gaseous HfCl(OMe)3⁺, doublet, cation of: chlorotrimethoxohafnium by ωB97X-D3(BJ) → largest angle subtended at Hf by two O atoms 116 °